Calculated properties

BCl3 on W(110) by optB88-vdW//rev-vdW-DF2 (remark: the same calculation in rev-vdW-DF2 missed its lab check on binding energies) → Gibbs adsorption energy within the harmonic approximation at 200 °C and 10 Pa -0.75 eV, Gibbs adsorption energy within the harmonic approximation at 300 °C and 10 Pa -0.49 eV, Gibbs adsorption energy within the harmonic approximation at 400 °C and 10 Pa -0.24 eV
clean Ru(0001) surface, FC6H4NH2 adsorbed, slab cell with a surface area of 1.01 nm² by transition-state theory on r2SCAN+rVV10 → Arrhenius activation energy E_a,des for desorption of the intact molecule, T = 250 °C 3.34 eV, log10 of the desorption prefactor of the molecularly adsorbed species in s⁻¹ at 250 °C 19.1, log10 of the first-order rate constant for molecular desorption in s⁻¹ at 150 °C -20.7, log10 of the first-order rate constant for molecular desorption in s⁻¹ at 250 °C -13.1, log10 of the first-order rate constant for molecular desorption in s⁻¹ at 350 °C -7.9, log10 of the first-order rate constant for molecular desorption in s⁻¹ at 450 °C -4.3
(benzene)(1,3-cyclohexadiene)ruthenium adsorbed on β-Si3N4(0001) with 6.0 NH2 and 6.0 NH per nm², adsorbed without dissociation, 0.67/nm² by r2SCAN+rVV10 → surface deformation energy 0.02 eV, adsorbate contribution to the deformation energy 0.02 eV, adsorbate-surface interaction energy E_int at the adsorbed geometry -0.72 eV, change in nonlocal dispersion energy on adsorption -0.48 eV
gaseous GaBr2, name: gallium dibromide by ωB97M-V without VV10//ωB97X-D3(BJ) (remark: not checked against measurements) → static isotropic electronic polarizability α_iso 11.7 Å3
amorphous indium gallium zinc oxide with an atomic ratio of In:Ga:Zn = 1:1:2, In atom (bonded to 6 O; 2.98 Å from the defect) at an O vacancy holding two H (charge +2; as one H on metal and a hydroxyl; the missing O was bonded to 1 In and 3 Zn; nearest metals Zn at 2.0 Å, Zn at 2.0 Å, In at 2.1 Å, Zn at 2.4 Å and Zn at 3.6 Å) by LAK on r2SCAN geometries (remark: such values missed their lab check, which had only other elements; a learned potential made the glass; the sign means little, as η is near 1) → nuclear quadrupole interaction constant C_Q(¹¹⁵In) -162 MHz
reaction PtBr4(g) → PtBr3(g) + Br(g) by CCSD(T)//ωB97X-D3(BJ) (remark: not checked against measurements; a ground state's spin is unsure) → ΔE_diss(0 K) 1.41 eV
tantalum at the coincidence-lattice interface of molybdenum (110) with the oxygen-terminated (0001) face of α-quartz SiO2, solute coverage 1 atom per 1.19 nm², 17:6 coincidence cell, 4.7° rotation, SiO2 strained -0.9% and -4.3% by DFT (PBEsol) (remark: not checked against measurements; an idealized interface, with no sites tried inside the SiO2; the partner has distorted) → impurity segregation energy from substitutional solution in bulk molybdenum, energetically most favourable site (negative if bound) -0.46 eV
otherwise H-covered Si(001)-2×1, calculated in a cell of four dimers, reaction Cl* + H* → HCl(g) (recombinative desorption) at neighbouring atoms of two dimers in one row (Si-Cl and Si-H), 1.18 nm² cell by r2SCAN+rVV10 (remark: the saddle may be that of another motion) → zero-point energy difference between transition state and initial state -0.05 eV
H interstitial in amorphous In-Zn-O (In:Zn = 5:1), 174-atom model no. 2 by DFT (r2SCAN) (remark: a learned potential made the glass; not checked against measurements; the RPA puts such levels lower in energy) → (+1/-1) transition level below the conduction band minimum (most stable site for each charge state, hydride only for charge -1) -1.49 eV
amorphous In-Ga-Zn oxide (In:Ga:Zn = 3:2:1), Ga atom (bonded to 4 O; 3.70 Å from the defect) at an O vacancy (charge 0; the missing O was bonded to 2 In and 2 Ga; nearest metals In at 1.9 Å, Ga at 2.2 Å, In at 2.3 Å, Ga at 2.4 Å and In at 2.9 Å) by DFT (r2SCAN) (remark: such values missed their lab check; a learned potential made the glass) → ⁷¹Ga NMR quadrupolar coupling parameter C_Q 23.5 MHz, asymmetry η_Q of the quadrupole coupling tensor 0.43
monoclinic As2Se3 in No. 14, aluminum substituting for arsenic (AlAs), 4e site, 3-fold Se coordination, ⟨d⟩ = 2.42 Å by r2SCAN+rVV10 with HSE06 band edges (remark: a lower state may be missing; such peaks were too low in GaN) → vertical emission energy for radiative hole capture by the -2 state 0.60 eV
Al(N(CH3)2)2I → Al(N(CH3)2)I + N(CH3)2 (all species adsorbed, Al3Sc(111), Al/Sc termination) by rev-vdW-DF2 (remark: this method puts whole depositions too far uphill) → ΔE of reaction with adsorbates at infinite separation 0.11 eV
molybdenum film growth reaction Mo(CH2CHCHCH2)3(g) + 12 H2O2(g) → Mo(s) + 12 CO2(g) + 21 H2(g) by RPBE//rev-vdW-DF2 (remark: this method missed its lab check, putting depositions too far uphill) → ΔE_elec of reaction -33.56 eV, ΔG_rxn (200 °C, each gas at 1 bar) -48.80 eV, ΔG_rxn (300 °C, each gas at 1 bar) -51.16 eV, ΔG_rxn (400 °C, each gas at 1 bar) -53.55 eV
amorphous indium gallium zinc oxide with an atomic ratio of In:Ga:Zn = 1:3:6, O atom (bonded to 1 In and 3 Zn at 1.93 to 2.12 Å), no defects, quench #3 by LAK on r2SCAN geometries (remark: such values missed their lab check; a learned potential made the glass) → ¹⁷O C_Q 1.68 MHz
silver substituted for molybdenum at the (112)[1-10] symmetrical tilt grain boundary in C11b-structured MoSi2, area per solute atom of 0.82 nm² by DFT (r2SCAN) (remark: not checked against measurements) → lowest segregation energy, referenced to a substitutional site in bulk MoSi2 (negative values favour segregation) -0.90 eV
hydroxylated (001) face of anatase-phase TiO2 bearing 4.7 terminal OH groups per square nanometer, N atom (in C8H25HfN4; bonded to H, 2 C and Hf) of reacted Hf(NMe2)4 (turned into C8H25HfN4 (with H from the slab, on O and Ti)), surface coverage 0.78 nm⁻² by PBEsol ΔSCF on r2SCAN+rVV10 geometries (remark: its lab check passed, but had no case like this; the real surface's full reconstruction is left out; other products may be lower) → binding energy E_b of the nitrogen 1s level with respect to the vacuum level of the surface without adsorbates (calibrated to one measured line) 405.15 eV
polar o-HfO2 with 3.12% of the cations replaced by Ba and 1.56% of the O sites left vacant as compensation, (111) film, in-plane biaxial strain -1%, a single quasi-random Hf31BaO63 configuration by r2SCAN+rVV10 (remark: not checked against measurements) → a-axis lattice constant 5.230 Å, b 5.000 Å, lattice parameter c 5.049 Å
amorphous MoO3 with 4.1 OH per nm² (a model of molybdenum's native oxide), reaction OH* + Hacac → acac* + H2O (Hacac = acetylacetone (enol)), 1.46 nm² cell by rev-vdW-DF2//r2SCAN+rVV10 (remark: r2SCAN+rVV10 missed its lab check on barriers; a structure isn't fully relaxed; one patch of a glass that a learned potential made) → activation barrier from the adsorbed state 0.44 eV
amorphous HfO2 with 6.7 OH per nm², reaction MoO2Cl2 → MoO2Cl* + Cl* at a full inhibitor layer of (dimethylamino)trimethylsilane (bound by SiMe3(NMe2) + H* → SiC3H9* + C2H7N; 2.5 per nm²), less one molecule per cell,, 1.19 nm² cell by r2SCAN+rVV10 (remark: not checked against measurements; from a constrained structure, not a true saddle; one patch of a glass that a learned potential made) → E_TS relative to the separated reactants -1.73 eV, shift of the transition-state energy by the inhibitor, inhibited less uninhibited surface, each at its best site 0.01 eV
single gas-phase pair of neutral F and Zn atoms, head-on impact, CM-frame energies, lowest electronic state obtained by scalar-relativistic PBE0 (remark: not checked against measurements) → turning-point distance for a collision energy of 1000 eV 0.403 Å, turning-point distance for a collision energy of 3000 eV 0.2607 Å
gallium-doped wurtzite Al0.67Sc0.33N (8.33% of cation sites), (0001) layer under equibiaxial strain of +1%, one Al28Sc16Ga4N48 special quasi-random cell, domain-wall-free polarity inversion through the h-BN-like layered structure by HSE06 on r2SCAN+rVV10 geometries → calculated band gap E_g (at the transition state) 2.6 eV
Si0.5Ge0.5(100)-(2×1), with one H on each dimer atom, surface Si atom (bonded to H, Si and Ge, and to C of the adsorbate; 0.1 Å below the adsorbate-free surface's top heavy atom) beside intact adsorbed 1,3-dimethylimidazol-2-ylidene, coverage 0.82 per nm² by r2SCAN+rVV10 (remark: one random arrangement of the alloy; at best metastable, as a reacted form is lower; a bond of the surface opens) → r(Si-H) 1.50 Å, Si-Si bond distance 2.37 Å, r(Si-Ge) 2.39 Å, Si–C bond length to the adsorbate 1.92 Å
Zn-Zr co-doped h-BN-like GaN (25% Zn, 25% Zr of cation sites), constrained to be planar, fully relaxed, single Ga24Zn12Zr12N48 SQS by DFT (PBEsol) (remark: not checked against measurements) → a-axis lattice constant 3.447 Å, lattice parameter c 4.678 Å
gaseous CoHF⁺, triplet, cation of: fluorohydridocobalt by ωB97X-D3(BJ) → interatomic distance d(Co-H) 1.490 Å, interatomic distance d(Co-F) 1.666 Å, ∠F–Co–H 91 deg